Computed values

We ran r2SCAN+rVV10 on the neutral Sn vacancy (V_Sn) in monoclinic BaS₄Sn₃ (No. 6) (μ_Sn at the Sn-rich limit) and found that its E_f is 1.24 eV. When the neutral O vacancy (V_O) in cubic CsGaO₂ (No. 227) (μ_O at the O-rich limit) is calculated with hybrid DFT (HSE06), the E_f is 4.25 eV. When the neutral Pt vacancy (V_Pt) in orthorhombic Pt₃SiY₄ (No. 25) (μ_Pt at the Pt-rich limit) is calculated with DFT (r2SCAN), the E_f is 2.66 eV. When the neutral Te vacancy (V_Te) in tetragonal BeCu₂SnTe₄ (No. 82) (μ_Te at the Te-rich limit) is calculated with r2SCAN+rVV10, the E_f is 1.98 eV.